Simulation summary

Sc4Te5S [P-1]
functional: PET-OMAD-S (machine-learned potential)
bulk modulus: 45 GPa